Calculated properties

When a Cl atom (bonded to Al, and to Cu of the surface; one of 2 alike) of intact adsorbed AlMeCl2 on clean Cu(111) (1.14 nm⁻² coverage) is calculated with r2SCAN+rVV10, the d(Cl–Al) is 2.23 Å, the d(Cl–Cu_surf) is 2.46 Å and the height h above the top non-H atom of the adsorbate-free slab is 2.5 Å.